Simulation summary

Within hybrid DFT (HSE06), CsNO2 (P3121) is found to have an ε∞ of 2.37, a refr. index of 1.54, a birefringence of 0.075, a normal-incidence reflectance below the band gap of 0.045 and a high-frequency polarizability α∞ of 6.00 Å³ per formula unit.

Ca2Ga2O5 (Ima2, no. 46) was studied in DFT (r2SCAN), where its ε∞ equals 3.62, its ionic permittivity equals 9.90, its refr. index equals 1.90, its birefringence equals 0.026, its normal-incidence reflectance below the band gap equals 0.097 and its high-frequency polarizability α∞ equals 12.1 Å³ per formula unit.

Within r2SCAN and r2SCAN+rVV10, ReO2F3 (P21/c, no. 14) is found to have an ε∞ of 2.75, an ionic permittivity of 2.88, a refr. index of 1.66, a birefringence of 0.120, a normal-incidence reflectance below the band gap of 0.062 and a high-frequency polarizability α∞ of 6.93 Å³ per formula unit.

Within r2SCAN and r2SCAN+rVV10, Bi6SiTe10 (R-3m, no. 166) (remark: has imaginary modes) is found to have an ε∞ of 27.6, a refr. index of 5.25, a birefringence of 1.087, a normal-incidence reflectance below the band gap of 0.462, a high-frequency polarizability α∞ of 123 Å³ per formula unit and an ωLO,max of 223 cm^-1.

Within DFT (r2SCAN), Ba3NF3 (P21/m, no. 11) is found to have an ε∞ of 3.61, an ionic permittivity of 24.0, a refr. index of 1.90, a birefringence of 0.152, a normal-incidence reflectance below the band gap of 0.096 and a high-frequency polarizability α∞ of 17.7 Å³ per formula unit.

K3ReClF6 (P4/mbm) was studied in hybrid DFT (HSE06), where its ε∞ equals 2.15, its refr. index equals 1.47, its birefringence equals 0.022, its normal-incidence reflectance below the band gap equals 0.036 and its high-frequency polarizability α∞ equals 13.3 Å³ per formula unit.

Within r2SCAN+U and HSE06, MnCrSbF6 (C2/c, no. 15) is found to have an ε∞ of 2.61, an ionic permittivity of 9.70, a refr. index of 1.62, a birefringence of 0.087, a normal-incidence reflectance below the band gap of 0.055 and a high-frequency polarizability α∞ of 12.2 Å³ per formula unit.

InAlTeO6 (P-31c, no. 163) was studied in DFT (r2SCAN), where its ε∞ equals 3.75, its ionic permittivity equals 6.70, its refr. index equals 1.94, its birefringence equals 0.062, its normal-incidence reflectance below the band gap equals 0.102 and its high-frequency polarizability α∞ equals 11.4 Å³ per formula unit.